Calculated properties

initially clean TiN(100) in which N is replaced by 2 O, 2.8 per square nanometre, recoil ejection of TiO3 from the surface, 19.26 eV outward normal kick, whole TiO3 moiety with shared ligands, anchored by 3 Ti-N and 8 O-Ti bonds, Ti 1.64 Å below the highest atom, 0.71 nm² cell, 0 K, 1 trajectory by r2SCAN molecular dynamics -> force pulling the TiO3 fragment back toward the surface at 98.7 fs 1.33 eV/Å, force pulling the TiO3 fragment back toward the surface at 127.68 fs 0.87 eV/Å, force pulling the TiO3 fragment back toward the surface at 161.36 fs 0.17 eV/Å